Calculated properties

| Crystal | Space group | System | Method | Conduction band minimum below the vacuum level [eV] | experimental value |
|---|---|---|---|---|---|
| HfTiGe2Te8 | Cm | ultrathin sheet, 2-layer stack | DFT-HSE06 | 4.11 | - |
| Ga2AlAs3(010) surface | Imm2 | thickness t = 18.3 Å | r²SCAN+D3(BJ) | 4.12 | - |
| MoTe2 | - | ultrathin sheet | DFT-HSE06 | 3.77 | - |
| Si4H | - | ultrathin sheet, Br substitution at the outermost H sites | DFT-r2SCAN | 4.52 | - |
| GaBO2S | Ima2 | (010) surface, 9.0 Å film | HSE06@PBE | 4.86 | - |
| rucklidgeite (PbBi2Te4) | - | ultrathin sheet, 1L nanosheet | DFT-HSE06 | 4.30 | - |
| ordered Ge0.5Si0.5O2(100) surface | Pmn21 | thickness t = 8.3 Å | DFT-PBEsol | 5.71 | - |
| SnSi2(11-20) surface | P3m1 | H-terminated 8.2 Å slab | DFT-PBE | 3.35 | - |
| α-cristobalite SiO2(001) surface | - | thickness t = 8.9 Å | PW91 | 4.68 | SiO2 (amorphous): electron affinity 0.9 eV (300 K, approximate) |
| pyrite-type MgF2(001) surface | - | thickness t = 4.9 Å | DFT-PBE | 2.37 | - |
| GaN | - | (10-10) film, about 8 Å thick, with Sc for the outermost Ga | DFT-PBE | 2.14 | - |
| ordered In0.75Ga0.25P(010) surface | Cm | thickness t = 4.1 Å | DFT-r2SCAN | 3.58 | - |
| zinc blende BSb(110) surface | - | thickness t = 3.7 Å | DFT-r2SCAN | 4.06 | - |
| HfSiO4 | P63mc | (10-10) surface, 5.1 Å film | DFT-HSE06 | 2.71 | - |
| YAlO3(11-20) surface | R-3c | thickness t = 10.6 Å | SCAN | 2.22 | - |
| GeSi5(100) surface | Imm2 | H-terminated 7.8 Å slab | DFT (LDA) | 3.73 | - |
| NaHS | - | (100)-oriented film, slab thickness of about 11 Å, indexed in the ordered cell, Na atoms nearest the surface replaced with Ag | DFT-PBEsol | 4.01 | - |
| Ga3P2As(100) surface | I-4m2 | thickness t = 7.8 Å | DFT-PBE | 4.09 | - |
| wurtzite CdTe | P63mc | (10-10) surface, 7.9 Å film | PBE+D3(BJ) | 3.82 | CdTe (zinc blende, F-43m): electron affinity 4.28 eV (300 K) |
| ordered Ga0.5Al0.5Sb(11-20) surface | R3m | thickness t = 8.8 Å | PBEsol+D3 | 3.88 | - |
| BaAg2SnS4 | I222 | (001) surface, 12.5 Å film | PBEsol+D3(BJ) | 4.05 | - |
| AgHF2 | R-3m | (10-10) surface, 7.8 Å film | DFT-PBE | 5.41 | - |
| rock salt CsCl(001) surface | - | thickness t = 10.6 Å | rVV10 | 1.54 | - |
| ordered Cd0.5Zn0.5Te(11-20) surface | P3m1 | thickness t = 8.8 Å | PBE+D4 | 3.59 | - |